First-principles data

Y3Rh3Si2 in Pnma; DFT-r2SCAN; distance between the nearest rhodium and silicon atoms: 2.37 Å; distance between the nearest yttrium and rhodium atoms: 2.84 Å
orthorhombic K2ZnPo2 in Ibam, no. 72; r2SCAN+rVV10; distance between the nearest zinc and polonium atoms: 2.78 Å; distance between the nearest potassium and zinc atoms: 3.51 Å
trigonal BaYCu2Ge2 in P-3m1, no. 164; DFT-r2SCAN; distance between the nearest copper and germanium atoms: 2.51 Å; distance between the nearest yttrium and copper atoms: 2.94 Å; distance between the nearest barium and germanium atoms: 3.48 Å
monoclinic C6H5N3OS in P2_1, no. 4; r2SCAN+rVV10; distance between the nearest carbon and hydrogen atoms: 1.08 Å; distance between the nearest carbon and oxygen atoms: 1.24 Å; distance between the nearest carbon and nitrogen atoms: 1.30 Å; distance between the nearest nitrogen and sulfur atoms: 1.64 Å
orthorhombic MoCrNiRu in Pmmm, no. 47; DFT-r2SCAN; distance between the nearest chromium and nickel atoms: 2.61 Å; distance between the nearest molybdenum and ruthenium atoms: 2.61 Å
Na2CaPuO4 in P2/m; r2SCAN+U; distance between the nearest plutonium and oxygen atoms: 2.17 Å; distance between the nearest calcium and oxygen atoms: 2.36 Å; distance between the nearest sodium and oxygen atoms: 2.43 Å
orthorhombic Y2ZrCo in Pnma, no. 62; DFT-r2SCAN; distance between the nearest zirconium and cobalt atoms: 2.42 Å; distance between the nearest yttrium and cobalt atoms: 2.80 Å
tetragonal Sr2PdH6 in I4/mmm, no. 139; DFT-r2SCAN; distance between the nearest palladium and hydrogen atoms: 1.67 Å; distance between the nearest strontium and hydrogen atoms: 2.41 Å
trigonal CsAcAu2Sb2 in P-3m1, no. 164; r2SCAN+rVV10; distance between the nearest gold and antimony atoms: 2.74 Å; distance between the nearest actinium and gold atoms: 3.40 Å; distance between the nearest cesium and antimony atoms: 3.92 Å
monoclinic EuAcCl4 in C2/c, no. 15; r2SCAN+rVV10; distance between the nearest europium and chlorine atoms: 2.99 Å; distance between the nearest actinium and chlorine atoms: 3.03 Å
hexagonal Sc2RhGa3 in P6_3/mmc, no. 194; DFT-r2SCAN; distance between the nearest rhodium and gallium atoms: 2.59 Å; distance between the nearest scandium and gallium atoms: 2.95 Å
orthorhombic Sc3MgAg in Cmcm, no. 63; DFT-r2SCAN; distance between the nearest scandium and silver atoms: 2.98 Å; distance between the nearest scandium and magnesium atoms: 3.00 Å